Calculated properties

When Y6IrTe5 [C2/m] is calculated with r2SCAN+rVV10, the field gradient Vzz (Ir) is 12.5 ×10²¹ V/m², the field gradient's asymmetry (Ir) is 0.04, the quadrupole coupling size (Ir) is 247 MHz and the highest NQR line (Ir) is 123 MHz.
We ran r2SCAN on V3RhIr2 [P4/mmm] and found that its field gradient Vzz (Ir) is 8.15 ×10²¹ V/m², its field gradient's asymmetry (Ir) is 0.00, its quadrupole coupling size (Ir) is 161 MHz and its highest NQR line (Ir) is 80.4 MHz.